MgPSe₃, Bi_{Se} center in a sheet, substitution level 1/24
functional: DFT (r2SCAN)
remark: doubtful
ionization potential (IP): 5.64 eV

Al2O3 (space group C2/c), (010) surface, 5.7 Å film
functional: DFT (r2SCAN)
ionization potential (IP): 7.29 eV

WMo₂Se₄Te₂ (space group #8), 2D form, 1-layer
functional: TASK
remark: doubtful
ionization potential (IP): 5.44 eV

CuInS₂ (copper indium sulfide) (space group #160), (11-20) surface, 7.8 Å thick layer
functional: r2SCAN+D4
ionization potential (IP): 4.92 eV
observed: CuInS2 (I-42d): ionisation energy 5.05 eV

ordered Hg₀.₂Zn₀.₈S₀.₈Se₀.₂ (space group #44), (100) surface, 7.8 Å thick layer
functional: mBEEF
ionization potential (IP): 6.12 eV

ScI₃ (scandium iodide), Lu_{Sc} center in a sheet, substitution level 1/8
functional: DFT (r2SCAN)
ionization potential (IP): 6.63 eV

Bi2Se3 (space group R-3c), (0001) surface, 9.7 Å film
functional: DFT-LDA
ionization potential (IP): 5.04 eV

CaMnF6 (space group Fm-3m), (001) surface, 12.1 Å film
functional: MS-B86bl
ionization potential (IP): 8.33 eV

spodumene (LiAlSi₂O₆), (001) surface, 4.9 Å thick layer
functional: DFT (PBEsol)
ionization potential (IP): 6.30 eV

Rb₂CuTaSe₄ (space group #70), (010) surface, 6.9 Å thick layer
functional: hybrid DFT (HSE06)
ionization potential (IP): 4.92 eV

Na₃H₂I (space group #71), (010) surface, 9.4 Å thick layer
functional: DFT (PBEsol)
ionization potential (IP): 4.85 eV

ordered Ga₀.₅Al₀.₅As₀.₂₅Sb₀.₇₅ (space group #8), (010) surface, 4.3 Å thick layer
functional: DFT (r2SCAN)
ionization potential (IP): 5.31 eV